Relaxed structures from a DFT study of Na on Al's site at the threading edge (a-type) dislocation in AlN (P63mc)

They can include metastable forms and reference structures, such as a clean host or a free molecule. Learned potentials proposed many of the starting structures, and made any amorphous part.

The defect in the dipole's cell (Al339N340Na, charge -1, net moment 1 μB), relaxed in r2SCAN:
680
Lattice="26.4386 0 -0.0002 1.6211 26.9622 -0.0001 0 0 9.9566" pbc="T T T"
Na 20.428 21.806 0.153
N 8.995 9.063 1.823
N 22.23 16.201 1.84
N 21.028 19.2 1.836
N 18.894 0.201 1.899
N 22.179 0.166 1.901
N 25.467 0.249 1.899
N 2.35 0.417 1.897
N 15.563 0.385 1.897
N 5.669 0.592 1.899
N 12.246 0.581 1.898
N 8.958 0.672 1.9
N 20.553 2.826 1.896
N 23.793 2.835 1.897
N 0.621 2.928 1.898
N 17.302 2.913 1.898
N 3.934 3.096 1.899
N 13.996 3.095 1.899
N 7.293 3.305 1.902
N 10.643 3.311 1.902
N 18.996 5.527 1.895
N 22.177 5.481 1.893
N 25.367 5.519 1.895
N 2.151 5.637 1.899
N 15.789 5.654 1.9
N 5.443 5.852 1.907
N 12.503 5.878 1.909
N 8.979 6.253 1.934
N 20.659 8.193 1.885
N 23.724 8.178 1.885
N 17.619 8.302 1.886
N 26.781 8.264 1.886
N 3.344 8.448 1.883
N 14.637 8.491 1.883
N 6.224 8.736 1.859
N 11.77 8.77 1.859
N 22.202 10.879 1.877
N 25.19 10.921 1.877
N 19.224 10.972 1.878
N 1.7 11.103 1.88
N 16.292 11.174 1.881
N 4.604 11.357 1.875
N 13.387 11.398 1.874
N 7.497 11.615 1.861
N 10.491 11.629 1.86
N 20.737 13.62 1.867
N 23.691 13.57 1.865
N 26.611 13.754 1.875
N 17.838 13.864 1.879
N 3.076 14.008 1.879
N 14.918 14.063 1.877
N 6 14.228 1.874
N 8.993 14.311 1.871
N 11.989 14.252 1.872
N 25.106 16.378 1.861
N 19.383 16.55 1.88
N 1.548 16.665 1.879
N 16.451 16.736 1.876
N 4.486 16.87 1.879
N 13.501 16.906 1.876
N 7.481 16.979 1.878
N 10.5 16.99 1.877
N 23.591 18.993 1.855
N 26.371 19.309 1.873
N 18.079 19.394 1.866
N 2.881 19.503 1.88
N 5.91 19.626 1.883
N 15.088 19.554 1.876
N 8.977 19.678 1.882
N 12.046 19.653 1.881
N 24.021 21.783 1.912
N 27.369 22.033 1.897
N 16.893 22.138 1.876
N 4.169 22.205 1.892
N 7.364 22.309 1.89
N 10.536 22.334 1.888
N 13.7 22.279 1.887
N 22.142 24.441 1.903
N 25.492 24.516 1.904
N 18.764 24.633 1.884
N 2.396 24.71 1.897
N 15.438 24.839 1.894
N 5.691 24.876 1.895
N 8.945 24.971 1.894
N 12.18 24.961 1.894
Al 18.913 2.006 2.474
Al 22.171 1.969 2.477
Al 25.44 2.047 2.477
Al 2.307 2.207 2.477
Al 15.616 2.178 2.475
Al 5.643 2.392 2.477
Al 12.29 2.383 2.476
Al 8.969 2.483 2.477
Al 20.575 4.622 2.478
Al 23.777 4.629 2.479
Al 0.562 4.719 2.48
Al 17.367 4.709 2.479
Al 3.834 4.881 2.483
Al 14.107 4.884 2.482
Al 7.189 5.092 2.503
Al 10.751 5.102 2.501
Al 19.104 7.323 2.482
Al 22.186 7.275 2.481
Al 25.279 7.311 2.483
Al 1.911 7.426 2.486
Al 16.055 7.447 2.485
Al 4.914 7.616 2.487
Al 13.073 7.642 2.487
Al 7.749 7.921 2.491
Al 10.259 7.946 2.496
Al 20.687 9.983 2.481
Al 23.707 9.967 2.481
Al 17.698 10.099 2.482
Al 26.717 10.055 2.482
Al 3.235 10.244 2.481
Al 14.761 10.293 2.48
Al 6.137 10.512 2.477
Al 11.863 10.543 2.477
Al 8.998 10.761 2.475
Al 22.201 12.657 2.477
Al 25.195 12.7 2.479
Al 19.225 12.76 2.479
Al 1.695 12.896 2.479
Al 16.315 12.979 2.477
Al 4.603 13.146 2.479
Al 13.399 13.187 2.477
Al 7.516 13.367 2.48
Al 10.48 13.38 2.48
Al 23.708 15.329 2.474
Al 20.72 15.39 2.475
Al 26.622 15.539 2.476
Al 17.854 15.673 2.476
Al 3.077 15.803 2.479
Al 14.93 15.86 2.476
Al 6.011 16.003 2.481
Al 11.983 16.029 2.478
Al 8.995 16.081 2.48
Al 22.233 17.925 2.454
Al 25.062 18.151 2.465
Al 19.488 18.381 2.468
Al 1.465 18.461 2.479
Al 16.541 18.539 2.466
Al 4.429 18.656 2.479
Al 13.547 18.696 2.473
Al 7.458 18.761 2.478
Al 10.509 18.773 2.476
Al 22.555 20.527 2.469
Al 25.81 21.043 2.458
Al 18.425 21.157 2.491
Al 2.607 21.274 2.469
Al 15.262 21.345 2.456
Al 5.797 21.408 2.473
Al 12.108 21.441 2.471
Al 8.959 21.463 2.474
Al 23.83 23.597 2.465
Al 20.397 23.738 2.519
Al 27.212 23.816 2.47
Al 17.057 23.917 2.451
Al 4.082 23.989 2.472
Al 7.339 24.098 2.473
Al 10.562 24.125 2.472
Al 13.785 24.066 2.469
Al 22.15 26.271 2.468
Al 25.452 26.324 2.473
Al 18.812 26.429 2.459
Al 2.343 26.499 2.474
Al 15.492 26.631 2.47
Al 5.663 26.668 2.474
Al 8.949 26.769 2.474
Al 12.209 26.758 2.472
N 20.184 21.895 2.602
N 7.715 7.838 4.345
N 10.288 7.851 4.346
N 8.999 10.732 4.332
N 23.717 15.302 4.347
N 22.212 17.869 4.319
N 25.075 18.112 4.335
N 18.913 2.038 4.387
N 22.176 1.998 4.387
N 25.444 2.074 4.386
N 2.311 2.238 4.387
N 15.608 2.222 4.387
N 5.647 2.422 4.391
N 12.281 2.416 4.392
N 8.967 2.509 4.392
N 20.578 4.639 4.383
N 23.779 4.647 4.382
N 0.56 4.739 4.384
N 17.37 4.729 4.385
N 3.83 4.904 4.388
N 14.109 4.909 4.389
N 7.207 5.127 4.395
N 10.733 5.136 4.397
N 19.109 7.321 4.374
N 22.187 7.277 4.375
N 25.276 7.313 4.374
N 1.899 7.42 4.372
N 16.07 7.438 4.373
N 4.884 7.593 4.366
N 13.105 7.616 4.367
N 20.684 9.973 4.369
N 23.709 9.959 4.369
N 26.723 10.041 4.369
N 17.692 10.082 4.37
N 3.243 10.225 4.369
N 14.757 10.272 4.369
N 6.142 10.484 4.358
N 11.859 10.513 4.357
N 22.199 12.642 4.361
N 19.21 12.736 4.364
N 25.208 12.681 4.362
N 1.713 12.873 4.367
N 16.304 12.956 4.369
N 4.619 13.123 4.366
N 13.385 13.163 4.365
N 7.525 13.346 4.356
N 10.472 13.358 4.355
N 20.702 15.358 4.351
N 26.639 15.513 4.36
N 17.848 15.652 4.367
N 3.09 15.781 4.369
N 14.916 15.835 4.366
N 6.02 15.987 4.366
N 11.972 16.011 4.364
N 8.994 16.068 4.364
N 1.465 18.44 4.369
N 19.495 18.368 4.366
N 16.525 18.509 4.361
N 4.429 18.645 4.372
N 13.534 18.681 4.369
N 7.456 18.755 4.372
N 10.502 18.766 4.37
N 22.627 20.536 4.407
N 25.811 21.048 4.391
N 18.268 21.144 4.391
N 2.603 21.281 4.384
N 15.216 21.346 4.367
N 5.792 21.416 4.381
N 12.093 21.444 4.376
N 8.953 21.47 4.378
N 23.838 23.615 4.396
N 27.215 23.84 4.387
N 20.372 23.922 4.44
N 4.083 24.012 4.385
N 17.033 23.961 4.376
N 7.338 24.117 4.383
N 10.557 24.142 4.382
N 13.774 24.088 4.381
N 22.161 26.318 4.389
N 25.459 26.353 4.39
N 2.348 26.531 4.386
N 18.789 26.509 4.379
N 5.667 26.697 4.387
N 15.479 26.672 4.385
N 8.95 26.793 4.386
N 12.202 26.784 4.386
Al 19.927 22.078 4.554
Al 5.432 5.859 4.943
Al 12.52 5.883 4.942
Al 8.99 6.307 4.863
Al 8.997 9.004 4.945
Al 23.563 18.931 4.935
Al 18.885 0.223 4.958
Al 22.172 0.189 4.962
Al 25.465 0.274 4.963
Al 2.351 0.445 4.964
Al 15.558 0.423 4.961
Al 5.672 0.616 4.963
Al 12.246 0.603 4.961
Al 8.961 0.69 4.961
Al 20.552 2.841 4.963
Al 17.302 2.932 4.961
Al 23.791 2.853 4.964
Al 0.619 2.951 4.963
Al 3.934 3.121 4.961
Al 13.998 3.119 4.961
Al 7.295 3.331 4.955
Al 10.644 3.333 4.955
Al 19.001 5.534 4.963
Al 22.176 5.49 4.964
Al 25.362 5.529 4.964
Al 2.141 5.648 4.96
Al 15.801 5.661 4.958
Al 20.659 8.19 4.967
Al 23.722 8.177 4.968
Al 17.622 8.293 4.967
Al 26.778 8.259 4.968
Al 3.339 8.434 4.968
Al 14.645 8.474 4.967
Al 6.229 8.702 4.959
Al 11.766 8.732 4.959
Al 22.199 10.871 4.969
Al 25.196 10.91 4.97
Al 19.215 10.959 4.969
Al 1.711 11.086 4.969
Al 16.284 11.156 4.966
Al 4.617 11.335 4.966
Al 13.378 11.375 4.966
Al 7.51 11.587 4.964
Al 10.482 11.6 4.964
Al 20.725 13.605 4.968
Al 23.695 13.556 4.969
Al 26.625 13.735 4.968
Al 17.827 13.85 4.964
Al 3.092 13.987 4.968
Al 14.906 14.044 4.966
Al 6.015 14.209 4.968
Al 11.978 14.234 4.967
Al 8.996 14.296 4.966
Al 22.222 16.18 4.959
Al 25.11 16.357 4.965
Al 19.382 16.544 4.956
Al 1.555 16.645 4.967
Al 16.443 16.724 4.965
Al 4.494 16.855 4.97
Al 13.496 16.892 4.967
Al 7.485 16.97 4.969
Al 10.499 16.981 4.968
Al 21.077 19.165 4.995
Al 26.34 19.284 4.971
Al 18.069 19.388 4.972
Al 2.867 19.492 4.972
Al 5.906 19.623 4.971
Al 15.092 19.551 4.963
Al 8.977 19.677 4.969
Al 12.048 19.651 4.967
Al 24.02 21.784 4.955
Al 27.36 22.048 4.962
Al 4.164 22.219 4.967
Al 16.828 22.163 4.973
Al 7.363 22.32 4.967
Al 10.536 22.343 4.965
Al 13.693 22.286 4.962
Al 22.131 24.491 4.978
Al 25.484 24.539 4.962
Al 2.393 24.736 4.965
Al 18.721 24.724 4.984
Al 5.692 24.898 4.965
Al 15.436 24.866 4.959
Al 8.948 24.988 4.964
Al 12.183 24.977 4.963
N 19.909 22.048 6.594
N 6.224 8.735 6.838
N 11.77 8.77 6.837
N 8.995 9.063 6.801
N 7.497 11.615 6.839
N 10.491 11.629 6.838
N 20.737 13.622 6.846
N 23.69 13.571 6.843
N 8.993 14.31 6.85
N 22.227 16.204 6.815
N 25.112 16.368 6.841
N 23.615 18.935 6.796
N 18.065 19.381 6.837
N 18.891 0.192 6.879
N 22.176 0.163 6.876
N 25.467 0.249 6.877
N 2.35 0.417 6.875
N 15.562 0.388 6.875
N 5.669 0.593 6.877
N 12.243 0.585 6.877
N 8.957 0.673 6.878
N 20.553 2.824 6.875
N 23.792 2.834 6.874
N 0.621 2.928 6.876
N 17.302 2.912 6.876
N 3.934 3.096 6.877
N 13.996 3.097 6.878
N 7.293 3.305 6.88
N 10.642 3.312 6.881
N 18.996 5.527 6.873
N 22.176 5.481 6.872
N 25.366 5.518 6.873
N 2.151 5.637 6.877
N 15.789 5.654 6.879
N 5.443 5.852 6.885
N 12.503 5.878 6.887
N 8.979 6.253 6.912
N 20.659 8.193 6.864
N 23.724 8.178 6.864
N 17.619 8.302 6.864
N 26.781 8.263 6.864
N 3.344 8.448 6.861
N 14.638 8.491 6.861
N 22.201 10.88 6.855
N 25.19 10.921 6.855
N 19.224 10.973 6.856
N 1.701 11.101 6.858
N 16.292 11.175 6.859
N 4.604 11.356 6.853
N 13.388 11.398 6.852
N 26.613 13.75 6.853
N 17.841 13.869 6.856
N 3.076 14.008 6.857
N 14.918 14.063 6.855
N 6 14.228 6.852
N 11.989 14.252 6.851
N 19.391 16.565 6.85
N 1.549 16.664 6.857
N 16.449 16.737 6.852
N 4.487 16.87 6.857
N 13.5 16.905 6.855
N 7.481 16.979 6.856
N 10.5 16.99 6.855
N 21.041 19.29 6.88
N 26.375 19.306 6.854
N 2.884 19.503 6.858
N 5.911 19.626 6.861
N 15.084 19.555 6.855
N 8.977 19.677 6.861
N 12.043 19.653 6.859
N 24.064 21.774 6.879
N 27.383 22.036 6.869
N 4.172 22.206 6.869
N 16.828 22.158 6.858
N 7.364 22.309 6.868
N 10.532 22.335 6.866
N 13.687 22.279 6.864
N 22.17 24.43 6.88
N 25.499 24.514 6.88
N 18.713 24.648 6.877
N 2.399 24.711 6.874
N 15.423 24.848 6.869
N 5.692 24.877 6.873
N 8.944 24.972 6.873
N 12.175 24.962 6.871
Al 17.858 15.68 7.449
Al 22.229 17.923 7.427
Al 19.485 18.393 7.446
Al 22.754 20.458 7.445
Al 25.848 21.045 7.441
Al 18.359 21.163 7.432
Al 2.615 21.275 7.447
Al 20.387 23.734 7.444
Al 27.219 23.817 7.449
Al 13.778 24.067 7.449
Al 18.913 2.003 7.454
Al 22.171 1.966 7.455
Al 25.439 2.047 7.455
Al 2.307 2.208 7.455
Al 15.616 2.179 7.457
Al 5.643 2.393 7.456
Al 12.289 2.385 7.456
Al 8.969 2.484 7.455
Al 20.575 4.621 7.457
Al 23.777 4.628 7.457
Al 0.561 4.719 7.458
Al 17.368 4.709 7.458
Al 3.833 4.881 7.461
Al 14.107 4.884 7.461
Al 7.189 5.092 7.482
Al 10.751 5.102 7.48
Al 19.104 7.322 7.461
Al 22.186 7.275 7.46
Al 25.279 7.311 7.461
Al 1.911 7.426 7.464
Al 16.055 7.447 7.463
Al 4.914 7.616 7.466
Al 13.073 7.642 7.465
Al 7.749 7.921 7.469
Al 10.259 7.946 7.474
Al 20.687 9.983 7.459
Al 23.707 9.966 7.459
Al 17.698 10.1 7.46
Al 26.717 10.054 7.461
Al 3.236 10.244 7.46
Al 14.762 10.294 7.458
Al 6.137 10.512 7.455
Al 11.863 10.543 7.455
Al 8.998 10.761 7.454
Al 22.201 12.658 7.455
Al 25.195 12.7 7.457
Al 19.225 12.761 7.456
Al 1.697 12.893 7.458
Al 16.317 12.981 7.454
Al 4.604 13.145 7.457
Al 13.399 13.187 7.455
Al 7.517 13.366 7.459
Al 10.48 13.38 7.458
Al 23.707 15.329 7.451
Al 20.718 15.392 7.451
Al 26.627 15.532 7.456
Al 3.078 15.802 7.457
Al 14.93 15.859 7.455
Al 6.012 16.003 7.459
Al 11.982 16.028 7.457
Al 8.995 16.081 7.458
Al 25.081 18.131 7.453
Al 1.472 18.46 7.457
Al 16.534 18.535 7.457
Al 4.431 18.655 7.457
Al 13.543 18.694 7.453
Al 7.458 18.761 7.456
Al 10.508 18.773 7.455
Al 15.235 21.343 7.459
Al 5.798 21.408 7.451
Al 12.101 21.441 7.452
Al 8.958 21.463 7.452
Al 23.85 23.593 7.45
Al 17.022 23.925 7.458
Al 4.084 23.99 7.45
Al 7.339 24.098 7.452
Al 10.56 24.125 7.451
Al 22.152 26.263 7.46
Al 25.453 26.324 7.45
Al 18.807 26.436 7.47
Al 2.344 26.5 7.452
Al 15.488 26.636 7.452
Al 5.663 26.669 7.452
Al 8.949 26.769 7.452
Al 12.207 26.759 7.452
N 4.884 7.593 9.344
N 13.105 7.615 9.345
N 7.715 7.838 9.323
N 10.288 7.85 9.324
N 20.684 9.972 9.347
N 23.71 9.958 9.347
N 26.724 10.041 9.347
N 17.691 10.08 9.348
N 3.242 10.225 9.347
N 14.756 10.269 9.347
N 6.142 10.485 9.336
N 11.858 10.512 9.336
N 8.999 10.731 9.311
N 22.2 12.639 9.339
N 19.209 12.732 9.341
N 25.209 12.68 9.34
N 1.713 12.874 9.346
N 16.3 12.95 9.346
N 4.619 13.123 9.344
N 13.383 13.161 9.343
N 7.525 13.346 9.334
N 10.472 13.358 9.334
N 23.72 15.296 9.325
N 20.702 15.351 9.329
N 26.638 15.515 9.34
N 17.839 15.634 9.341
N 3.09 15.781 9.347
N 14.912 15.83 9.345
N 6.02 15.987 9.344
N 11.971 16.011 9.343
N 8.994 16.068 9.342
N 22.244 17.85 9.281
N 25.068 18.121 9.324
N 19.468 18.305 9.33
N 1.466 18.44 9.346
N 16.519 18.493 9.347
N 13.534 18.68 9.347
N 10.503 18.767 9.349
N 18.304 21.095 9.289
N 20.435 23.929 9.292
N 18.912 2.036 9.365
N 22.182 2.004 9.365
N 25.446 2.075 9.364
N 2.311 2.238 9.365
N 15.609 2.214 9.367
N 5.648 2.422 9.37
N 12.282 2.413 9.371
N 8.968 2.509 9.37
N 20.578 4.638 9.361
N 23.78 4.649 9.36
N 0.56 4.739 9.362
N 17.37 4.726 9.363
N 3.831 4.904 9.366
N 14.11 4.906 9.368
N 7.207 5.127 9.374
N 10.734 5.134 9.376
N 19.109 7.32 9.353
N 22.188 7.277 9.353
N 25.276 7.313 9.352
N 1.899 7.42 9.351
N 16.069 7.436 9.351
N 4.429 18.645 9.351
N 7.456 18.755 9.35
N 22.675 20.546 9.351
N 25.826 21.053 9.372
N 2.606 21.281 9.364
N 15.225 21.345 9.361
N 5.794 21.416 9.359
N 12.096 21.445 9.356
N 8.954 21.47 9.357
N 23.855 23.618 9.375
N 27.22 23.842 9.366
N 17.04 23.95 9.364
N 4.085 24.013 9.363
N 7.339 24.117 9.362
N 10.558 24.142 9.36
N 13.776 24.087 9.36
N 22.18 26.339 9.372
N 25.464 26.356 9.367
N 2.35 26.532 9.365
N 18.794 26.49 9.373
N 5.667 26.698 9.365
N 15.481 26.664 9.366
N 8.95 26.793 9.365
N 12.203 26.783 9.365
Al 8.99 6.306 9.842
Al 18.889 0.215 9.933
Al 22.181 0.196 9.943
Al 25.467 0.276 9.941
Al 2.352 0.446 9.942
Al 15.565 0.406 9.941
Al 5.673 0.616 9.941
Al 12.25 0.598 9.939
Al 8.962 0.689 9.939
Al 20.552 2.839 9.94
Al 17.302 2.928 9.939
Al 23.794 2.856 9.942
Al 0.62 2.952 9.941
Al 3.934 3.121 9.94
Al 14 3.115 9.939
Al 7.296 3.331 9.933
Al 10.646 3.331 9.933
Al 19.001 5.532 9.941
Al 22.177 5.489 9.942
Al 25.363 5.53 9.942
Al 2.141 5.648 9.938
Al 15.801 5.659 9.937
Al 5.432 5.859 9.921
Al 12.521 5.881 9.92
Al 20.659 8.188 9.946
Al 23.723 8.176 9.946
Al 17.622 8.291 9.946
Al 26.778 8.259 9.947
Al 3.339 8.434 9.947
Al 14.645 8.472 9.945
Al 6.229 8.702 9.937
Al 11.766 8.731 9.937
Al 8.997 9.004 9.923
Al 22.2 10.869 9.948
Al 25.197 10.909 9.948
Al 19.215 10.956 9.947
Al 1.711 11.086 9.947
Al 16.282 11.152 9.945
Al 4.617 11.335 9.945
Al 13.377 11.374 9.944
Al 7.51 11.587 9.943
Al 10.482 11.6 9.943
Al 20.724 13.599 9.946
Al 23.697 13.552 9.947
Al 26.624 13.736 9.946
Al 17.823 13.84 9.942
Al 3.092 13.987 9.946
Al 14.904 14.041 9.944
Al 6.015 14.209 9.946
Al 11.978 14.233 9.945
Al 8.996 14.296 9.944
Al 22.226 16.167 9.94
Al 25.108 16.36 9.943
Al 19.366 16.511 9.942
Al 1.555 16.645 9.947
Al 16.44 16.716 9.944
Al 4.494 16.855 9.949
Al 13.496 16.892 9.945
Al 7.485 16.97 9.947
Al 10.499 16.982 9.946
Al 23.557 18.948 9.95
Al 21.042 19.04 9.949
Al 18.077 19.397 9.928
Al 15.097 19.549 9.941
Al 5.906 19.623 9.949
Al 8.978 19.677 9.947
Al 12.049 19.651 9.945
Al 24.036 21.793 9.949
Al 16.915 22.128 9.921
Al 27.366 22.051 9.948
Al 4.166 22.219 9.946
Al 7.364 22.32 9.945
Al 10.538 22.343 9.944
Al 13.704 22.286 9.944
Al 22.11 24.494 9.918
Al 25.487 24.542 9.942
Al 18.8 24.641 9.913
Al 2.395 24.737 9.944
Al 5.693 24.898 9.944
Al 15.45 24.851 9.94
Al 8.949 24.988 9.942
Al 12.186 24.975 9.941
Al 26.343 19.287 9.95
Al 2.867 19.492 9.952
